At the r2SCAN+rVV10 level, a t-HfO<sub>2</sub> (110) slab in vacuum (P42/nmc, 6 cation layers) (indexed on a 3.6 × 3.6 × 5.2 Å cell, with 2 NH3 taken up on each face per 26 Å² cell) (remark: not checked against measurements; it may have no barrier to the lower form; only metastable) shows a mean bond distance from surface NH<sub>2</sub> to its 2 neighbouring cations of 2.24 angstrom, a mean net Bader charge of NH<sub>2</sub> bridging 2 cations at the surface of -0.59 e, an average M–NH<sub>3</sub> bond length for surface NH<sub>3</sub> coordinated to 1 cation of 2.40 angstrom, a mean Bader charge of surface μ_1-NH<sub>3</sub> of 0.05 e, an average metal–oxygen bond distance for surface O bonded to 2 cations of 2.05 angstrom and a mean net Bader charge of surface O coordinated to 2 metal atoms of -1.29 e.